{"formula": "RbLiHgTe2", "sg": "I-4m2", "xc": "LC-ωPBE", "average volume per atom [Å3/atom]": 31.4}
{"formula": "Ni7AuAl4", "sg": "Pm, No. 6", "xc": "r2SCAN+rVV10", "heat of formation [eV/atom]": -0.45}
{"formula": "Co7Sn", "sg": "Fm-3m, No. 225", "xc": "WC", "remark": "doubtful", "electronic density of states near the Fermi level (within about 0.2 eV) [states/eV per atom]": 1.405}
{"formula": "CsCu2Br3", "sg": "Cmcm, No. 63", "xc": "SevenNet-0 (machine-learned potential)", "heat of formation [eV/atom]": -0.90}
{"formula": "CoPt7", "sg": "Fm-3m", "case": "-2% biaxial strain in the (001) plane", "xc": "HISS", "theoretical energy gap [eV]": 0.00}
{"formula": "Pb3Zn4Te7", "sg": "Cm", "xc": "HSE", "heat of formation [eV/atom]": -0.43}
{"formula": "FeNi2Ga", "sg": "Fm-3m", "case": "spins parallel", "xc": "optB86b-vdW", "theoretical energy gap [eV]": 0.00}
{"formula": "chalcopyrite copper gallium diselenide", "sg": "I-42d, No. 122", "case": "[110], [001] shear strain component = +2.4%", "xc": "r²SCAN", "E_strain [meV per atom]": 1.747, "stress in shear [GPa]": 1.061}